First-principles data

formula  symmetry  case  theory  remark  result
Ba3Sr2Sb3  P63/mcm  -  r2SCAN meta-GGA  -  cell parameter a 9.939 Å; c-axis lattice parameter 7.611 Å
CuGa2AsS2  I-4m2, No. 119  -  DFT (PBEsol)  -  cell parameter a 3.830 Å; c-axis lattice parameter 16.14 Å
Ba2LaRuO6  R-3, No. 148  point defect Pt_Ru, site fraction 1/4  r2SCAN meta-GGA  not the ground state  cell parameter a 6.084 Å; c-axis lattice parameter 14.70 Å; ⟨d⟩ from the doped site to its 6 NNs 1.989 Å; volumetric strain based on volume per atom 0.122 %
Ti3InO  Cmcm, No. 63  -  r2SCAN meta-GGA  -  cell parameter a 3.060 Å; lattice parameter b 11.09 Å; c-axis lattice parameter 8.801 Å; density 6.102 g/cm3; average nearest-neighbour interatomic distance 2.231 Å; avg. distance from In to its 11 NNs 2.926 Å
TiTaV2Ge2  P4mm  Sc substituting for Ta, 1 in 4  r2SCAN meta-GGA  -  cell parameter a 3.589 Å; c-axis lattice parameter 7.092 Å; ⟨d⟩ from the doped site to its 5 NNs 2.660 Å; volumetric strain based on volume per atom 1.170 %
SrCuAl2  R-3m, No. 166  point defect Ca_Sr, site fraction 1/8  DFT (PBEsol)  -  cell parameter a 4.218 Å; c-axis lattice parameter 17.24 Å; ⟨d⟩ from the doped site to its 20 NNs 3.726 Å; volumetric strain based on volume per atom -0.996 %
AgIn3As2Se2  P-4m2, No. 115  point defect Sn_As, site fraction 1/8  r2SCAN meta-GGA  -  cell parameter a 4.293 Å; c-axis lattice parameter 12.46 Å; ⟨d⟩ from the doped site to its 4 NNs 2.761 Å; volumetric strain based on volume per atom 1.376 %
Sr2AgCu3P4  C222, No. 21  -  r2SCAN meta-GGA  -  cell parameter a 5.958 Å; lattice parameter b 5.984 Å; c-axis lattice parameter 9.894 Å